compound  space group  system  functional  remark  result
O2 Se1  Cc, No. 9  -  r²SCAN and r²SCAN+rVV10  signs depend on the cell's orientation  Pockels coefficient (r42) 1.78 pm/V; Pockels coefficient (r13) -1.64 pm/V; Pockels coefficient (r21) -1.21 pm/V; Pockels coefficient (r31) 0.74 pm/V
La3 O6 Pd1  R$\bar{3}$, No. 148  calculated at 300 K  DFT-r2SCAN  -  lattice thermal conductivity within one 100 nm grain (a) 3.3 W/(m K); lattice thermal conductivity within one 100 nm grain (b) 3.3 W/(m K); lattice thermal conductivity within one 100 nm grain (c) 2.6 W/(m K)
TiFe4Si3  P4/mmm  -  r²SCAN + SOC  The undoped crystal's own electrons and holes change the coefficient by 10 μV/K or more up to 10¹⁹ per cm³ at 300 K, up to 10²⁰ at 600 K and up to 10²⁰ at 900 K, and the second set's often at heavier doping and lower temperature too. Those values hang on the gap, and on giving electrons and holes the same relaxation time. HSE06 gives these bands a gap of 1.10 eV  undoped Seebeck coefficient (a, 300 K) 235 μV/K; undoped Seebeck coefficient (a, 600 K) 177 μV/K; undoped Seebeck coefficient (a, 900 K) 151 μV/K; undoped Seebeck coefficient (c, 300 K) 84 μV/K; undoped Seebeck coefficient (c, 600 K) -28 μV/K; undoped Seebeck coefficient (c, 900 K) -69 μV/K
Ca1 Hf1 S6 Sc2  R3, No. 146  -  DFT-r2SCAN  signs depend on the cell's orientation  piezoelectric strain coefficient (d11) -3.0 pC/N; piezoelectric strain coefficient (d14) 1.3 pC/N; piezoelectric strain coefficient (d15) -2.5 pC/N; piezoelectric strain coefficient (d22) -0.8 pC/N; piezoelectric strain coefficient (d31) -1.0 pC/N; piezoelectric strain coefficient (d33) 2.2 pC/N